Compound & Symmetry & System & Method & Remark & Result \\
\hline
SrPbTi2O6 & I4mm & - & WC & - & harmonic mean of the directional hole effective masses 0.943 m_e \\
WMoO6 & P4/nmm & -3% biaxial strain in the (001) plane & PET-OMat-S (machine-learned potential) & - & ΔE vs. the undeformed cell 31.41 meV/atom; avg. in-plane stress (+ = tension) -10.67 GPa \\
BaSrTi2O6 & P4/mmm & -3% biaxial strain in the (110) plane & PET-MAD-S 1.6 (machine-learned potential) & - & ΔE vs. the undeformed cell 27.44 meV/atom; avg. in-plane stress (+ = tension) -12.52 GPa \\
ZrVMo2 & P2/m & - & PET-OMat-S (machine-learned potential) & without LO-TO splitting & highest-frequency Γ mode without LO–TO splitting 257 cm-1 \\